CuTa₂O₆ (Imm2) / HSE / computed direct band gap 3.54 eV / computed band-gap energy (incl. SOC) 3.52 eV [observed: CuTa2O6 (phase not stated): band gap = 2.4 eV]